First-principles data

We ran HISS on a (112̄0)-oriented ordered Sc₀.₄In₀.₆N surface (space group R3m, rhombohedral) (film 5.2 angstroms in thickness) and found that its electron affinity χ is 3.24 eV.
When a 2D sheet of Mo₂S₂SeTe (space group Cm, monoclinic) (2L) is calculated with HSE06+D3 (remark: doubtful), the electron affinity χ is 4.70 eV.
We ran r²SCAN on the (10-10) surface of KRhTe2 (space group P-3m1) (17.7 Å film) and found that its electron affinity χ is 3.63 eV.
We ran PBEsol on a (001)-oriented scheelite-type VScO₄ surface (film 5.3 angstroms in thickness) and found that its electron affinity χ is 4.87 eV.
When the (11-20) surface of AgCl (space group R3m) (6.3 Å film) is calculated with HISS, the electron affinity χ is 4.11 eV. In the lab, AgCl (Fm-3m) shows an electron affinity of 3 eV.
When a (0001)-oriented trigonal BiF₃ surface (film 10.7 angstroms in thickness) is calculated with HISS, the electron affinity χ is 2.93 eV.
We ran r2SCAN+D3(BJ) on a sheet of TiGeTe4 (space group Cmc21) (1 layer) and found that its electron affinity χ is 4.12 eV.
When a (112̄0)-oriented Al₂InP₂Sb surface (space group P3m1, trigonal) (film 4.1 angstroms in thickness) is calculated with r2SCAN+SOC, the electron affinity χ is 3.63 eV.
We ran HSE06 on a (001)-oriented LuGdO₃ surface (space group Pnma, orthorhombic) (film 8.4 angstroms in thickness) and found that its electron affinity χ is 1.96 eV.
When a (010)-oriented TlCs₂As surface (space group Amm2, orthorhombic) (film 8.4 angstroms in thickness) is calculated with HLE16, the electron affinity χ is 2.24 eV.
We ran MS0 on a (001)-oriented AlCsTe₂ surface (space group C2/c, monoclinic) (film 11.9 angstroms in thickness) and found that its electron affinity χ is 2.38 eV.
We ran r²SCAN on the (11-20) surface of In2Al2NP3 (space group P3m1) (5.8 Å film) and found that its electron affinity χ is 4.22 eV.